Computed values

Q: What does PBEsol give for Si: the Si(001) surface with 4 O and 1 H added, structure 8cf40d?
A: The energy relative to the starting structure is -0.11 eV.